Computed values

H interstitial defect in amorphous InGaZnO$_{4}$, cooling rate = 3 K/ps, S5 (168-atom structural model) | r2SCAN + transition-state theory (remark: a learned potential made the glass; the activation energy is too high, to judge by measurements) | activation energy of the defect's diffusivity (charge +1, 100 to 400 °C): 1.02 eV | log10 of the diffusivity's Arrhenius prefactor in cm²/s (charge +1, 100 to 400 °C): -1.7